Simulation summary

Crystal; System; Theory; Remark; Closest S-Cu approach [Å]; Bader charge qB of the S impurity [e]; Additional expansion perpendicular to the boundary plane vs. the clean boundary [Å]
S at the Σ7 (111) twist grain boundary in fcc Cu; substituting for Cu, 2.58 solute atoms per nm²; DFT (r2SCAN); the solute changed the boundary's structure; 2.34; -0.76; 0.03